formula	symmetry	method	remark	mixing energy relative to Cs$_2$PbCl$_6$ and Cs$_2$SnCl$_6$ in the Fm$\bar{3}$m structure [meV/atom]
PbSnCs$_4$Cl$_{12}$	P4/mmm, tetragonal	PBE+D3(BJ)	doubtful: it includes the strain energy of another functional's geometry	-0.027